First-principles data

We ran PET-OMAD-S (machine-learned potential) on Hg4SSe3 (P3m1, trigonal) ((0001)-plane biaxial strain: -2.4%) and found that its energy relative to the unstrained structure is 7.949 meV atom⁻¹ and its average in-plane stress (tensile positive) is -1.925 GPa.

We ran PBE on Sc4YN5 (I4/mmm, tetragonal) (uniaxial [001] strain of +0.5%) and found that its mean atomic volume is 12.3 Å^3/atom.

When fluorite CdF2 (uniaxial [110] strain of -4.5%) is calculated with r2SCAN, the theoretical band-gap energy is 3.66 eV. Experiment gives unstrained CdF2 (Fm-3m) a band gap of 8.0 eV (approximate).

When Sr2TiNbO6 (P4/mmm, tetragonal) (under uniaxial strain of +1.6% in the [100] direction, other dimensions fixed) is calculated with PBE, the average nearest-neighbor distance is 2.156 Å, the min. Ti–1NN distance is 1.994 Å and the maximum distance from Ti to its first-shell neighbors is 2.036 Å.

We ran PBEsol on HgZnS2 (P3m1, trigonal) ((10-10) in-plane biaxial strain of +1%, no out-of-plane cell relaxation) and found that its average nearest-neighbor distance is 2.394 Å, its min. Hg–1NN distance is 2.527 Å and its maximum distance from Hg to its first-shell neighbors is 2.534 Å.

We ran LDA on AuCu3Ge4 (P2/m) and found that its theoretical band-gap energy is 0.00 eV.

When BaCaTi2O6 (I-42m) is calculated with MS2, the m_e* is 1.23 m_e.

We ran PBEsol on CoCuAl2 (P4/mmm, tetragonal) and found that its ΔE_f is -0.43 eV atom⁻¹.

We ran GLLB-SC on Hf3Ge3N8 (R3, rhombohedral) and found that its m_e* is 0.33 m_e.

When NbWAs2P2 (Cm) (-1.5% uniaxial strain along [001]) is calculated with PBEsol, the electronic density of states near the Fermi level (within about 0.2 eV) is 0.452 states/eV per atom, the energy relative to the unstrained structure is 2.471 meV atom⁻¹ and the σ (uniaxial, tension positive) is -3.156 GPa.

We ran PBE on MnFe3 (Cmmm) and found that its electronic density of states near the Fermi level (within about 0.2 eV) is 0.942 states/eV per atom, its ⟨v_F⟩ is 3.268 10⁵ m/s, its spin polarisation in the vicinity of the Fermi level is 44.60 % and its largest on-site spin moment is 2.289 Bohr magnetons.

We ran rev-vdW-DF2 on TaWTe4 (P-6m2, hexagonal) and found that its ρ is 9.252 g/cm^3, its average nearest-neighbor distance is 2.770 Å, its lattice parameter a is 3.604 Å, its length of lattice vector c is 13.96 Å and its ⟨d⟩ from the W site to its 6 NNs is 2.749 Å.